Simulation summary

Within r2SCAN+rVV10, Sr2CaBiN (P4/mmm) (absolute temperature 600 K) is found to have a cubic forces at classical thermal displacements percent of harmonic of 23, a four phonon percent of heat carrying phonons scattering of 21 and a tunnelling percent of conductivity of 11.